DFT results

Crystal  Space group  Method  Re εr at 633 nm wavelength  ε2 at 633 nm
tetragonal Li3Sr2HgSb4  P-4m2  r2SCAN+rVV10  6.8  7.3
BaAuGa  P213  r²SCAN  -0.81  15